DFT results

formula & theory & P-H distance in the transition state (breaking bond) [Å] & magnitude of the transition state's imaginary frequency (rigid slab) [cm-1] & net Bader charge on the adsorbate in the transition state [e] & zero-point correction to the forward barrier [eV] \\
\hline
the reaction PH2* → PH* + H* on Cu(111) & rev-vdW-DF2 & 2.00 & 730 & -0.30 & -0.12 \\